LDA run on SnWTe4 (P-6m2, hexagonal), +3% (0001) biaxial strain finished: density of states N(E) averaged over approximately EF ± 0.2 eV = 0.400 states/eV per atom
PBE+D4 run on GaAl (R-3m, rhombohedral), -2% (0001) biaxial strain finished: density of states N(E) averaged over approximately EF ± 0.2 eV = 0.390 states/eV per atom
GGA-PBE run on TaNb3Se6 (Pm, monoclinic), +1% (001) biaxial strain finished: density of states N(E) averaged over approximately EF ± 0.2 eV = 0.497 states/eV per atom, E_strain = 1.612 meV/atom, direction-averaged in-plane stress σip (positive for tension) = 1.125 GPa
optB88-vdW run on diiron silicide (P6_3/mmc, hexagonal), pressure: 6 GPa finished: density of states N(E) averaged over approximately EF ± 0.2 eV = 1.104 states/eV per atom, spin polarization near the Fermi level = -33.19 %, maximum site-projected spin moment = 1.946 μB
GGA-PBEsol run on Hf2NbN3 (P-3m1, trigonal) finished: density of states N(E) averaged over approximately EF ± 0.2 eV = 0.314 states/eV per atom
r²SCAN run on CuAl3 (I4/mmm, tetragonal), at the lattice parameters of AgAl3 finished: density of states N(E) averaged over approximately EF ± 0.2 eV = 0.332 states/eV per atom, average Fermi velocity = 13.46 10⁵ m/s
GGA-PBEsol run on Bi-IV (Cmce), -0.75% biaxial strain in the (100) plane finished: density of states N(E) averaged over approximately EF ± 0.2 eV = 0.530 states/eV per atom, direction-averaged in-plane stress σip (positive for tension) = -0.649 GPa
MS2 run on LaCu2Si2 (I4/mmm, tetragonal) finished: density of states N(E) averaged over approximately EF ± 0.2 eV = 0.265 states/eV per atom
PW91 run on CuSbF4 (Cmmm), at 4 GPa (remark: doubtful) finished: density of states N(E) averaged over approximately EF ± 0.2 eV = 0.479 states/eV per atom
GGA-PBEsol run on MoReSe4, sheet finished: density of states N(E) averaged over approximately EF ± 0.2 eV = 0.416 states/eV per atom
r²SCAN run on Ti2NCl (P-6m2, hexagonal) finished: density of states N(E) averaged over approximately EF ± 0.2 eV = 0.463 states/eV per atom, average Fermi velocity = 2.863 10⁵ m/s
GGA-PBE run on omega-titanium (remark: doubtful: the average over energy may be far from the value at the Fermi level itself, and can even change the other way) finished: density of states N(E) averaged over approximately EF ± 0.2 eV = 0.968 states/eV per atom